Computed values

C18H10Te4 (space group P-1) by r²SCAN+D3(BJ) (remark: without LO-TO splitting) => highest-frequency Γ mode without LO–TO splitting 3207 cm-1
Cu7Ag (space group Fm-3m) by MACE-MPA-0 (machine-learned potential) (remark: without LO-TO splitting) => highest-frequency Γ mode without LO–TO splitting 244 cm-1
Ni3Co4Ag (space group P3m1) by PET-OMat-S (machine-learned potential) (remark: without LO-TO splitting) => highest-frequency Γ mode without LO–TO splitting 280 cm-1
IrAgCo4 (space group P4/mmm) by PET-OMat-S (machine-learned potential) (remark: without LO-TO splitting) => highest-frequency Γ mode without LO–TO splitting 245 cm-1